Calculated properties

the CoLaGeN (001) surface (P4/nmm, #129) was studied in PET-MAD, on structures that it relaxed and DFT didn't (remark: on the LaN side of (001), next to La), where its MLIP activation barrier Ea for dissociation of adsorbed H2 at MLIP-optimized geometries equals 0.04 eV and its transition-state energy for H2 dissociation (MLIP energies and geometries) equals -0.04 eV.

Within PET-MAD, on structures that it relaxed and DFT didn't, the C40 TaGe2 (11-21) surface (remark: on (11−21), next to Ta) is found to have a MLIP activation barrier Ea for dissociation of adsorbed H2 at MLIP-optimized geometries of 0.26 eV, a transition-state energy for H2 dissociation (MLIP energies and geometries) of -0.40 eV and a MLIP energy of adjacent coadsorbed H2 fragments (MLIP-relaxed structures) of -0.84 eV.

Within PET-MAD, on structures that it relaxed and DFT didn't, the (01-18) surface of MnNi4Ga3 (R-3m) (remark: on (01−18), next to Mn) is found to have a MLIP activation barrier Ea for dissociation of adsorbed H2 at MLIP-optimized geometries of 0.03 eV and a transition-state energy for H2 dissociation (MLIP energies and geometries) of -0.87 eV.